First-principles data

At the transition-state theory on rev-vdW-DF2//r2SCAN+rVV10 (no better than guessing on published processes) level, the initial uptake of dimethylbis(methylcyclopentadienyl)hafnium after the inhibitor aniline (100 Pa; a full layer wherever it stays) on bare W(110) versus amorphous Si3N4 with 4.3 NH2 and 4.3 NH per nm² (precursor at 10 Pa) (remark: this method missed its lab check on sticking probabilities; first steps on ideal surfaces, not a film's selectivity; one patch of a glass that a learned potential made; the slab has a lower form; this approach missed its lab check on selectivity; uptake on W(110) is rough) shows a decadic logarithm of the uptake rate ratio r(W(110))/r(Si$_3$N$_4$) at 150 °C of 6.7, a decadic logarithm of the uptake rate ratio r(W(110))/r(Si$_3$N$_4$) at 250 °C of 5.4 and a decadic logarithm of the uptake rate ratio r(W(110))/r(Si$_3$N$_4$) at 350 °C of 4.5.